DFT results

Ta3Se5S, 2D sheet | revPBE (remark: doubtful) | density of states within about 0.4 eV of the Fermi level 0.456 states/eV per atom
HfZrO4 [Pc], (010) surface, 10.1 Å film | DFT-LDA | ionization potential 7.21 eV
TiSiO4 [Cmmm, No. 65], (100) facet, 9.4 Å film | GGA-PBE | surface energy 0.70 J/m²
rhombohedral InSe, 2D sheet, 2 layers | DFT-LDA | ionization potential 5.70 eV
rock-salt MgO | HSEsol | theoretical band gap 6.09 eV [expt.: band gap = 7.8 eV (direct)]
HfMoO5 [Cm] | r2SCAN meta-GGA | mean electron effective mass 1.07 electron masses
Rb4PbCl6 [R-3c] | GGA-PBE | formation energy -1.78 eV per atom
Mo2CSi [Pmn21], (100) surface, 4.5 Å film | GGA-PBEsol | surface energy 2.91 J/m²
NiCuSe2S2 [P2/m, No. 10] | MACE-MPA-0 (machine-learned potential) | bulk modulus 74 GPa
Sc2InGaN4 [P2_1/m, No. 11], Pb at the Ga position (Pb_Ga), 1 in 4 | r2SCAN meta-GGA (remark: doubtful: it includes the strain energy of another functional's geometry) | substitution energy 3.80 eV
Nb3CN2 [P-6m2, No. 187], neutral antisite N on the C sublattice (N_C), 24-atom cell | rev-vdW-DF2 | density of states within about 0.4 eV of the Fermi level 0.360 states/eV per atom
skippenite (Bi2Se2Te), 2D sheet, 1 layer | DFT-LDA (remark: doubtful: it includes the strain energy of another functional's geometry) | formation energy -0.22 eV per atom
HfSi4C5 [I-4, No. 82], neutral C vacancy (V_C) (next to 4 Si), 40-atom cell | r2SCAN meta-GGA (remark: doubtful) | mean outward shift of the defect site's first shell of neighbours 0.110 Å
K2MgH2F2 [I4/mmm], (001) surface, 6.6 Å film | GGA-PBEsol | ionization potential 4.19 eV
hexagonal close-packed Ag, (11-20) facet, 8.6 Å film | SCC-DFTB (tight binding) | surface energy 1.20 J/m² [expt.: Ag (Fm-3m): mean surface energy = 1.13 J/m²]
Co, slab model of the (0001) surface, about 14 Å thick | GGA-PBEsol | work function 5.08 eV